Calculated properties

compound & system & functional & shortest Ga–F bond length [angstrom] & longest Ga–F bond [angstrom] & Ga–O(hydroxo) bond length [angstrom] & shortest gallium–water bond length [angstrom] & maximum Ga–O distance to coordinated water [angstrom] \\
\hline
aqueous [GaF3(OH)(H2O)2]⁻ & octahedral, singlet & B3LYP-D4/C-PCM with no outer waters & 1.881 & 1.887 & 1.892 & 2.195 & 2.246 \\